r²SCAN run on CuAu4Zn2Sn (space group R-3m, #166) finished: hyperbolic spectral bandwidth Δ(ħω) = 0.00 eV, average interband ε₂ between 800 and 2500 nm = 55
r²SCAN run on Ti8PdAu3 (space group P4/mmm, #123) finished: hyperbolic spectral bandwidth Δ(ħω) = 0.00 eV, average interband ε₂ between 800 and 2500 nm = 36
r²SCAN run on Y6CuS4 (space group Cmcm, #63) finished: hyperbolic spectral bandwidth Δ(ħω) = 0.00 eV, average interband ε₂ between 800 and 2500 nm = 29
r²SCAN run on MgPtIn (space group P-62m, #189) finished: hyperbolic spectral bandwidth Δ(ħω) = 0.00 eV, average interband ε₂ between 800 and 2500 nm = 63
r²SCAN run on LaNiIn5 (space group P4/mmm) finished: hyperbolic spectral bandwidth Δ(ħω) = 0.00 eV, average interband ε₂ between 800 and 2500 nm = 37
r²SCAN run on YRhAu2 (space group P4/mmm, #123) finished: hyperbolic spectral bandwidth Δ(ħω) = 0.00 eV, average interband ε₂ between 800 and 2500 nm = 25
r²SCAN run on CaLa4Au5 (space group P4/mmm) finished: hyperbolic spectral bandwidth Δ(ħω) = 0.00 eV, average interband ε₂ between 800 and 2500 nm = 29
r²SCAN run on ZrCu7In5 (space group Imm2, #44) finished: hyperbolic spectral bandwidth Δ(ħω) = 0.00 eV, average interband ε₂ between 800 and 2500 nm = 47
r²SCAN+rVV10 run on PtSnBi3 (space group C2/m) finished: hyperbolic spectral bandwidth Δ(ħω) = 0.00 eV, average interband ε₂ between 800 and 2500 nm = 49
r²SCAN run on PdZn8 (space group I4/mmm) finished: hyperbolic spectral bandwidth Δ(ħω) = 0.00 eV, average interband ε₂ between 800 and 2500 nm = 48
r²SCAN run on HfRhIn (space group Cmcm, #63) finished: hyperbolic spectral bandwidth Δ(ħω) = 0.00 eV, average interband ε₂ between 800 and 2500 nm = 42
r²SCAN run on YCuGa (space group Pnma) finished: hyperbolic spectral bandwidth Δ(ħω) = 0.00 eV, average interband ε₂ between 800 and 2500 nm = 34
r²SCAN run on SrSn8 (space group I4/mmm, #139) finished: hyperbolic spectral bandwidth Δ(ħω) = 0.00 eV, average interband ε₂ between 800 and 2500 nm = 76
r²SCAN run on Hf6RhSe2 (space group P-62m) finished: hyperbolic spectral bandwidth Δ(ħω) = 0.00 eV, average interband ε₂ between 800 and 2500 nm = 40
r²SCAN+rVV10 run on Ti2NbS6 (space group C2/m, #12) finished: hyperbolic spectral bandwidth Δ(ħω) = 0.19 eV, average interband ε₂ between 800 and 2500 nm = 7.0
r²SCAN run on LaCo2Si (space group Cmcm, #63) finished: hyperbolic spectral bandwidth Δ(ħω) = 0.00 eV, average interband ε₂ between 800 and 2500 nm = 31
r²SCAN run on YScIr2 (space group Cmmm) finished: hyperbolic spectral bandwidth Δ(ħω) = 0.00 eV, average interband ε₂ between 800 and 2500 nm = 53
r²SCAN run on Sc4PdAg2Ga (space group R-3m, #166) finished: hyperbolic spectral bandwidth Δ(ħω) = 0.00 eV, average interband ε₂ between 800 and 2500 nm = 20
r²SCAN run on FeCoP2 (space group Pmn21, #31) finished: hyperbolic spectral bandwidth Δ(ħω) = 0.02 eV, average interband ε₂ between 800 and 2500 nm = 13
r²SCAN run on BaPd3Si2 (space group C2/m, #12) finished: hyperbolic spectral bandwidth Δ(ħω) = 0.00 eV, average interband ε₂ between 800 and 2500 nm = 43
r²SCAN run on CaCu8Sn3 (space group P3m1) finished: hyperbolic spectral bandwidth Δ(ħω) = 0.00 eV, average interband ε₂ between 800 and 2500 nm = 67
r²SCAN run on MoRh6Pt (space group P4/mmm, #123) finished: hyperbolic spectral bandwidth Δ(ħω) = 0.00 eV, average interband ε₂ between 800 and 2500 nm = 85
r²SCAN run on BaPdAl3 (space group Cmcm, #63) finished: hyperbolic spectral bandwidth Δ(ħω) = 0.00 eV, average interband ε₂ between 800 and 2500 nm = 43
r²SCAN run on CaAu2 (space group P6/mmm, #191) finished: hyperbolic spectral bandwidth Δ(ħω) = 0.48 eV, average interband ε₂ between 800 and 2500 nm = 5.3